DFT results

1. W in place of one Si atom 0.3 Å below the Ni/Si-terminated NiSi(111) surface, axes b < a < c, W relaxes off the site: BEEF-vdW on rescaled rev-vdW-DF2 geometries (remark: the same calculation in rev-vdW-DF2 missed its lab check on pure metals) W-for-Si substitution energy vs. solid tungsten and silicon 2.52 eV, segregation energy E_seg with respect to the same type of site at a depth of 4.9 Å (negative if this site is favoured) -0.32 eV
2. Sb_Si defect in the first atomic layer of Si-terminated t-MoSi2(112): rev-vdW-DF2 (remark: this method missed its lab check on pure metals) substitutional incorporation energy (Sb source: gaseous SbH3 minus 3/2 H2, Si sink: crystalline Si) -2.19 eV, segregation energy E_seg with respect to the same type of site at a depth of 4.4 Å (negative if this site is favoured) -2.47 eV
3. Sb in place of one Al atom in the top plane of the Al-terminated γ-TiAl(110) surface, indices of the four-atom cell: r2SCAN+rVV10 on rescaled rev-vdW-DF2 geometries (remark: the same calculation in rev-vdW-DF2 missed its lab check on pure metals; the slab may have a lower magnetic state) substitutional incorporation energy (Sb source: gaseous SbH3 minus 3/2 H2, Al sink: crystalline Al) -2.39 eV, segregation energy E_seg with respect to the same type of site at a depth of 5.5 Å (negative if this site is favoured) -1.21 eV
4. N in place of one Cu atom in the top plane of the Cu(100) surface, N relaxes off the site: BEEF-vdW on rescaled rev-vdW-DF2 geometries (remark: the same calculation in rev-vdW-DF2 missed its lab check on pure metals) substitutional incorporation energy (N source: gaseous NH3 minus 3/2 H2, Cu sink: crystalline Cu) 2.33 eV, segregation energy E_seg with respect to the same type of site at a depth of 5.4 Å (negative if this site is favoured) -1.24 eV
5. Mo(100) with one Mo atom 1.4 Å below the surface replaced by Al: RPBE on rescaled rev-vdW-DF2 geometries (remark: the same calculation in rev-vdW-DF2 missed its lab check on pure metals) Al-for-Mo substitution energy vs. solid aluminum and molybdenum 0.21 eV, segregation energy E_seg with respect to the same type of site at a depth of 4.6 Å (negative if this site is favoured) 0.34 eV
6. Sn in place of one Ir atom 2.2 Å below the stepped Ir(211) surface: rev-vdW-DF2 (remark: this method missed its lab check on pure metals) substitutional defect formation energy with chemical potentials from solid α-Sn and solid Ir 0.42 eV, segregation energy E_seg with respect to the same type of site at a depth of 4.6 Å (negative if this site is favoured) -0.42 eV
7. Rh(111) with one Rh atom 4.3 Å below the surface replaced by O, O displaced from the lattice site after relaxation: RPBE on rescaled rev-vdW-DF2 geometries (remark: the same calculation in rev-vdW-DF2 missed its lab check on pure metals) substitution energy of O for Rh (O referenced to gas-phase H2O minus H2, Rh to solid Rh) 3.93 eV
8. Sb in place of one Si atom 4.2 Å below the Si-terminated MnP-type RhSi(011) surface, axes b < a < c: RPBE on rescaled rev-vdW-DF2 geometries (remark: the same calculation in rev-vdW-DF2 missed its lab check on pure metals) substitutional incorporation energy (Sb source: gaseous SbH3 minus 3/2 H2, Si sink: crystalline Si) 0.39 eV
9. substitutional Rh at the Ru site 4.3 Å below the Al-terminated RuAl(100) surface: rev-vdW-DF2 (remark: this method missed its lab check on pure metals) Rh-for-Ru substitution energy vs. solid rhodium and ruthenium -1.05 eV
10. Al/Rh-terminated RhAl(110) with one Al atom 2.2 Å below the surface replaced by Mg: BEEF-vdW on rescaled rev-vdW-DF2 geometries (remark: the same calculation in rev-vdW-DF2 missed its lab check on pure metals) Mg-for-Al substitution energy vs. solid magnesium and aluminum 0.92 eV, segregation energy E_seg with respect to the same type of site at a depth of 4.3 Å (negative if this site is favoured) 0.19 eV
11. Hf in place of one Al atom in the top plane of the Al(111) surface: rev-vdW-DF2 (remark: this method missed its lab check on pure metals) Hf-for-Al substitution energy vs. solid hafnium and aluminum -0.49 eV, segregation energy E_seg with respect to the same type of site at a depth of 4.7 Å (negative if this site is favoured) 0.65 eV
12. stepped Ru(10-15) with one Ru atom at a depth of 0.8 Å replaced by Cl, Cl displaced from the lattice site after relaxation: r2SCAN+rVV10 on rescaled rev-vdW-DF2 geometries (remark: the same calculation in rev-vdW-DF2 missed its lab check on pure metals; metastable, as the impurity lies lower away from the site) ΔE for host + HCl(g) → host with Cl replacing one Ru + ½ H2(g) + Ru(s) 0.04 eV, segregation energy E_seg with respect to the same type of site at a depth of 3.9 Å (negative if this site is favoured) -4.42 eV